a C vacancy with added H near the interface of nitrided SiO2 on the polar faces of 4H-SiC, 3.8 Å into the 4H-SiC from interface 1, the Si face, (0001), of 4H-SiC against nitrided SiO2 by HSE06 (remark: one site in one model; the passivant doesn't stay bonded at the defect; the defect moves or rebonds away from this site) → net spin magnetic moment in charge state -2 1 μB, d(H–C), shortest bond of the H atom, q = -2 1.096 Å, IAO charge on the hydrogen atom (q = -2) 0.20 e, largest Hirshfeld atomic magnetic moment, on Si, in charge state -2 0.29 μB
hydrogen interstitial near the interface between orthorhombic HfO$_{2}$(100) and amorphous SiO$_{2}$, 4.0 Å deep on the o-HfO$_{2}$ side of interface 2, +1 charge state bonded to 1 O, -2 charge state bonded to 3 Hf by HSE06 (remark: one site in one model; its depth differs with its charge) → net spin magnetic moment in charge state -2 1 μB, d(H–Hf), shortest bond of the H atom, q = -2 1.927 Å, IAO charge on the hydrogen atom (q = -2) -0.23 e, largest Hirshfeld atomic magnetic moment, on Hf, in charge state -2 0.29 μB
Ga_As near the pseudomorphic In$_{0.5}$Ga$_{0.5}$As/InP(001) heterointerface, z = 1.0 Å into In$_{0.5}$Ga$_{0.5}$As, with z = 0 at interface 1, site surrounded by 1 Ga and 3 In nearest neighbours by HSE06 (remark: one site in one model) → net spin magnetic moment in charge state -1 1 μB, minimum bond length at the Ga atom (Ga–Ga bond), charge state -1 2.398 Å, IAO charge on the gallium atom (q = -1) -0.39 e, largest Hirshfeld atomic magnetic moment, on Ga, in charge state -1 0.23 μB
near-interfacial V_O defect with one N atom added, a-SiO$_{2}$ on a-InGaZnO$_{4}$, model #2, z = 2.3 Å into amorphous InGaZnO$_{4}$, with z = 0 at interface 1 by HSE06 (remark: one site in one model) → net spin magnetic moment in charge state +4 1 μB, d(N–O), shortest bond of the N atom, q = +4 1.313 Å, IAO charge on the nitrogen atom (q = +4) 0.01 e, largest Hirshfeld atomic magnetic moment, on N, in charge state +4 0.40 μB
Ge dangling bond with three Ge back-bonds in the near-interface region of Ge(001) covered by SiO$_{2}$, 0.7 Å deep in Ge, measured from interface 1 by HSE06 (remark: one site in one model) → net spin magnetic moment in charge state -1 0.00 μB, minimum bond length at the Ge atom (Ge–Ge bond), charge state -1 2.521 Å, IAO charge on the germanium atom (q = -1) -0.08 e
V_O near the interfaces of an Al$_{2}$O$_{3}$/SiO$_{2}$ bilayer on Si(001), lower Si(001)/a-SiO$_{2}$ interface (interface 4), 1.4 Å into the a-SiO$_{2}$, site bonded to 2 Si by HSE06 (remark: one site in one model) → net spin magnetic moment in charge state +2 0.00 μB, d$_{min}$(Si–Si) across the vacancy, q = +2 6.19 Å
Al vacancy near the interface of Si$_{3}$N$_{4}$ deposited on the polar faces of Al$_{0.25}$Ga$_{0.75}$N, IF 1, metal-face (0001) Al$_{0.25}$Ga$_{0.75}$N against Si$_{3}$N$_{4}$, depth 5.8 Å in Al$_{0.25}$Ga$_{0.75}$N, NN: 4 N by HSE06 (remark: one site in one model; the defect moves or rebonds away from this site) → net spin magnetic moment in charge state +2 1 μB, d$_{min}$(N–N) across the vacancy, q = +2 1.26 Å, largest Hirshfeld atomic magnetic moment, on Ga, in charge state +2 0.20 μB
a regular Ge-Ge bond with added H near the interface of GeO2 on Ge(001) (model 2), 0.0 Å into the Ge from interface 1 by HSE06 (remark: one site in one model; the passivant doesn't stay bonded at the defect) → net spin magnetic moment in charge state +1 0.00 μB, d(H–O), shortest bond of the H atom, q = +1 1.004 Å, IAO charge on the hydrogen atom (q = +1) 0.40 e
interstitial nitrogen near the interface of SiO$_{2}$ on Si$_{3}$N$_{4}$, d = 1.1 Å into a-SiO$_{2}$ (interface 2), coordination 1 N + 1 Si for charge +1 and 3 Si for charge -3 by HSE06 (remark: one site in one model; the defect moves or rebonds away from this site) → net spin magnetic moment in charge state -2 1 μB, d(N–Si), shortest bond of the N atom, q = -2 1.684 Å, IAO charge on the nitrogen atom (q = -2) -1.16 e, largest Hirshfeld atomic magnetic moment, on O, in charge state -2 0.55 μB
O vacancy with added 2 H near the interface of SiO2 on Si(001) (model 2), z = 0.2 Å into amorphous SiO$_{2}$, with z = 0 at interface 1 by HSE06 (remark: one site in one model) → net spin magnetic moment in charge state +1 1 μB, largest Hirshfeld atomic magnetic moment, on Si, in charge state +1 0.52 μB